First-principles data

cobalt metal [P6_3/mmc], sheared along [1-100] on the (0001) plane with hydrostatic pressure held at 4 GPa, remaining stresses relaxed, stress and strain referenced to the hydrostatically compressed crystal; PBEsol; μ_tot per 2-atom cell (shear strain γ = 10.5%) 3.15 Bohr magnetons; μ_tot per 2-atom cell (shear strain γ = 14%) 3.2 Bohr magnetons